monoclinic CoPtNi2Si4 (Pm), -0.8% uniaxial deformation along [100] by SevenNet-0 (machine-learned potential) -> mean atomic volume 12.8 Å³ per atom